Calculated properties

## As3CsZr2 [R-3m, No. 166]
HSE results
calculated band gap E_g: 0.00 eV

## CaMg4Te5 [R-3m, No. 166]
r²SCAN+rVV10 results
calculated band gap E_g: 1.26 eV

## Cs2AgAu2 [Cmce]
r²SCAN+rVV10 results
calculated band gap E_g: 0.00 eV

## Hg8Mg7S8Se8Tc [R3m, No. 160]
HSE results
calculated band gap E_g: 1.18 eV

## polonium(IV) oxide (PoO2) [Pbca, No. 61]
HSE results
calculated band gap E_g: 3.49 eV

## GdLiMg2Mo6O16 [P3m1, No. 156]
r²SCANh results
calculated band gap E_g: 2.44 eV

## Al2N [P3m1, No. 156]
r²SCAN results
calculated band gap E_g: 0.00 eV

## VMnP [P4/nmm]
r²SCAN+rVV10 results
calculated band gap E_g: 0.00 eV

## Hf2O9PtSr3 [P2_1/c, No. 14]
HSE results
calculated band gap E_g: 4.20 eV

## Ca36IrN11Te18 [P321, No. 150]
HSEsol results
calculated band gap E_g: 2.40 eV

## Ta3NbGa2C [Fd-3m]
r²SCAN results
calculated band gap E_g: 0.00 eV

## O12P3TaTi [R-3, No. 148]
HSE results
calculated band gap E_g: 4.79 eV